Simulation summary

When the band of the symmetric Mo-Cl stretch of Cl bonded to Mo (one mode per cell) at the reacting site after the step O-MoCl4* + N2H4 → O-MoCl3(NHNH2)* + HCl (earlier: MoCl5 binds at O-H and loses Cl as HCl) on α-cristobalite SiO2(101) surface with 4.9 single silanol groups per nm² (1.6 nm² cell) is calculated with r2SCAN+rVV10 (remark: the product may have lower forms), the average interatomic distance in the bonds that stretch is 2.281 Å and the bond-parallel Cartesian force constant k∥ between the two bonded atoms is 13.2 eV/Å². When the band of the N-H stretch of hydrogen-bonded NH bonded to two Si (2 modes per cell) at the reacting site before the step O-H* + HfCl4 → O-HfCl3* + HCl on β-Si3N4(0001) (OH: 6.0 nm⁻², NH: 6.0 nm⁻²) (1.5 nm² cell) is calculated with PBEsol, the average interatomic distance in the bonds that stretch is 1.038 Å. When the band of the C-C stretch of CH bonded to two C and Pt (mixed with the bend of CH bonded to two C and Pt; the 2nd highest in wavenumber of 4 such; one mode per cell) at the reacting site after the step Pt(MeCp)Me3 → C9H15Pt* + H* (Pt(MeCp)Me3 dissociates at a C-H bond of the ring's methyl) on Ru(0001), with a quarter layer of O in hcp hollows (2×2) (1.0 nm² cell) is calculated with r2SCAN+rVV10 (remark: the product may have lower forms), the average interatomic distance in the bonds that stretch is 1.422 Å, the bond-parallel Cartesian force constant k∥ between the two bonded atoms is 28.4 eV/Å² and the contribution of the assigned motion to the band is 67 %. When the band of the antisymmetric C-H stretch of CH3 bonded to Ga (2 modes per cell) at the reacting site before the step AlMe2* → AlMe* + Me* (earlier: AlMe3 monomer dissociates at its bond to Me) on pristine amorphous InGaZnO4 (1.2 nm² cell) is calculated with PBEsol (remark: one small patch, and a learned potential made the glass), the average interatomic distance in the bonds that stretch is 1.101 Å. When the band of the C-C stretch of CH bonded to two C (mixed with the bend of CH bonded to two C; 2 modes per cell) at the reacting site after the step Si-H* + Ir(acac)3 → Si-Ir(acac)2* + Hacac on H-passivated Si(100)-2×1 surface made up of H–Si–Si–H dimers (1.2 nm² cell) is calculated with r2SCAN+rVV10 (remark: the product may have lower forms), the average interatomic distance in the bonds that stretch is 1.401 Å, the bond-parallel Cartesian force constant k∥ between the two bonded atoms is 28.0 eV/Å² and the contribution of the assigned motion to the band is 47 %.